{"compound": "trigonal AlNi3O6", "space_group": "P-3m1", "method": "DFT (r2SCAN)", "theoretical density [g/cm^3]": 5.07, "atomisation energy per atom [eV atom⁻¹]": 5.04, "density of states at the Fermi energy [per eV per atom]": 0.19}
{"compound": "tetragonal cerium disilicide (CeSi2)", "space_group": "I41/amd", "method": "DFT (r2SCAN)", "remark": "the magnetic order is undecided", "largest site-resolved magnetic moment [μ_B]": 0.81, "magnetisation μ0M [T]": 0.17, "magnitude of the spin polarisation of the Fermi-level density of states [%]": 14, "energy of the lowest non-ferromagnetic order relative to the ferromagnetic state [meV per magnetic atom]": 2}